Calculated properties

Crystal; Symmetry; Case; Functional; Result
half-Heusler YPdSb; F-43m; -; r2SCAN; LTC in the direction of easiest heat flow at room temperature from the phonon Boltzmann equation at the r2SCAN level 7.14 W m-1 K-1
MgCdSe2; Pna21; temperature: 300; r²SCAN+rVV10; "LTC in the direction of easiest heat flow at room temperature from the phonon Boltzmann equation at the r2SCAN level 4.79 W m-1 K-1; isotope-pure κ_ph at room temperature, averaged over directions (BTE, r2SCAN) 4.37 W m-1 K-1; 4ph scattering rate Γ_4ph normalised by the total rate for heat-carrying modes at room temperature (BTE with r2SCAN force constants) 18.0 %; mean free path above which phonons carry half of the heat at room temperature (Boltzmann transport, r²SCAN) 107.2 nm; r2SCAN phonon thermal conductivity in the a direction at room temperature from Boltzmann transport theory 3.96 W m-1 K-1; phonon thermal conductivity along b at room temperature from r²SCAN Boltzmann transport calculations 4.08 W m-1 K-1"
NaInS2; R-3m; -; r2SCAN; LTC in the direction of easiest heat flow at room temperature from the phonon Boltzmann equation at the r2SCAN level 3.36 W m-1 K-1
MgCdSeS; P3m1; -; r2SCAN; LTC in the direction of easiest heat flow at room temperature from the phonon Boltzmann equation at the r2SCAN level 10.69 W m-1 K-1
NaDyO2; C2/c; -; r2SCAN; LTC in the direction of easiest heat flow at room temperature from the phonon Boltzmann equation at the r2SCAN level 5.93 W m-1 K-1
α-lithium aluminium oxide; R-3m; -; r2SCAN; LTC in the direction of easiest heat flow at room temperature from the phonon Boltzmann equation at the r2SCAN level 30.41 W m-1 K-1
HfZnN2; Pna2_1; temperature: 300, grain: 20; r2SCAN; "LTC in the direction of easiest heat flow at room temperature from the phonon Boltzmann equation at the r2SCAN level 17.32 W m-1 K-1; isotope-pure κ_ph at room temperature, averaged over directions (BTE, r2SCAN) 16.98 W m-1 K-1; 4ph scattering rate Γ_4ph normalised by the total rate for heat-carrying modes at room temperature (BTE with r2SCAN force constants) 4.7 %; mean free path above which phonons carry half of the heat at room temperature (Boltzmann transport, r²SCAN) 81.7 nm; r2SCAN phonon thermal conductivity in the a direction at room temperature from Boltzmann transport theory 16.31 W m-1 K-1; phonon thermal conductivity along b at room temperature from r²SCAN Boltzmann transport calculations 14.81 W m-1 K-1"
Mg6SeS5; C2/m; -; r2SCAN; LTC in the direction of easiest heat flow at room temperature from the phonon Boltzmann equation at the r2SCAN level 6.67 W m-1 K-1
Be2MgSe3; Cc; -; r2SCAN; LTC in the direction of easiest heat flow at room temperature from the phonon Boltzmann equation at the r2SCAN level 20.03 W m-1 K-1
BiLa3O6; P2_1/c; temperature: 300; r2SCAN; "LTC in the direction of easiest heat flow at room temperature from the phonon Boltzmann equation at the r2SCAN level 1.71 W m-1 K-1; isotope-pure κ_ph at room temperature, averaged over directions (BTE, r2SCAN) 1.64 W m-1 K-1; 4ph scattering rate Γ_4ph normalised by the total rate for heat-carrying modes at room temperature (BTE with r2SCAN force constants) 11.3 %; mean free path above which phonons carry half of the heat at room temperature (Boltzmann transport, r²SCAN) 24.8 nm; r2SCAN phonon thermal conductivity in the a direction at room temperature from Boltzmann transport theory 1.69 W m-1 K-1; phonon thermal conductivity along b at room temperature from r²SCAN Boltzmann transport calculations 1.71 W m-1 K-1"
K2NaInSb2; Cmce; -; r²SCAN+rVV10; "LTC in the direction of easiest heat flow at room temperature from the phonon Boltzmann equation at the r2SCAN level 1.86 W m-1 K-1; relative increase in κ_ph at room temperature with all elements monoisotopic (r²SCAN including dispersion forces) 0.24 %"
double perovskite CaSr2TeO6; -; -; r2SCAN; LTC in the direction of easiest heat flow at room temperature from the phonon Boltzmann equation at the r2SCAN level 2.93 W m-1 K-1